compound; theory; result
cubic NaCl(100) on a rhombohedral NaLuS2(0001) substrate, coincidence cell 2; r²SCAN+rVV10; "interfacial work of separation 0.363 J/m^2; shortest interfacial contact distance 2.53 Å; interface dipole 1.69 eV"
I4/mcm Co2B(101) on P4/nmm PaAs2(001); r²SCAN+rVV10; "interfacial work of separation 2.83 J/m^2; shortest interfacial contact distance 2.34 Å; contact potential -0.0756 eV"
CuAu-type NbIr(110) on a tetragonal FePd(100) substrate; r²SCAN+rVV10; "interfacial work of separation 4.21 J/m^2; shortest interfacial contact distance 2.38 Å; contact potential 0.553 eV"
Cmcm ScGe(001) on Im-3m W(110), fit 2; r²SCAN+rVV10; "interfacial work of separation 3.50 J/m^2; shortest interfacial contact distance 2.54 Å; contact potential -1.16 eV"
orthorhombic GdScO3(100) on an orthorhombic LaGaO3(001) substrate; r²SCAN+rVV10; "interfacial work of separation 3.02 J/m^2; shortest interfacial contact distance 1.98 Å; interface dipole -0.250 eV"
cubic KCl(110) on a trigonal CaSb2O6(11-20) substrate; r²SCAN+rVV10; "interfacial work of separation 0.586 J/m^2; shortest interfacial contact distance 2.47 Å; interface dipole -1.79 eV"
tetragonal WSi2(001) on a face-centered cubic Pb(100) substrate; r²SCAN+rVV10; "interfacial work of separation 1.83 J/m^2; shortest interfacial contact distance 2.71 Å; contact potential 0.863 eV"
cubic InP(100) on an orthorhombic CaH2(001) substrate; r²SCAN+rVV10; "interfacial work of separation 1.15 J/m^2; shortest interfacial contact distance 1.95 Å; interface dipole 1.61 eV"
tetragonal AlInAs2(100) [zincblende (110)] on a hexagonal BN(0001) substrate; r²SCAN+rVV10; "interfacial work of separation 0.247 J/m^2; shortest interfacial contact distance 3.47 Å; interface dipole 0.195 eV"
cubic Sc4C3(100) on a scheelite-type CaWO4(001) substrate; r²SCAN+rVV10; "interfacial work of separation 1.50 J/m^2; shortest interfacial contact distance 2.05 Å; interface dipole -0.202 eV"
orthorhombic NiFe2O4(100) [spinel (110)] on a cubic GaAs(110) substrate; r²SCAN+rVV10; "interfacial work of separation 1.42 J/m^2; shortest interfacial contact distance 1.93 Å; interface dipole 0.231 eV"
P63/mmc Zn(0001) on Fm-3m YP(100); r²SCAN+rVV10; "interfacial work of separation 0.968 J/m^2; shortest interfacial contact distance 2.45 Å; contact potential 0.309 eV"